Computed values

Task: estimate the r2SCAN+U result for CoP2O7 (P21).
Answer: calculated slope of the minimum direct gap vs. ln(V/V<sub>0</sub>) -0.91 eV, normalized volume derivative of the magnetic moment, (V/M)(dM/dV) 1.48 and bulk modulus (K) 76.0 GPa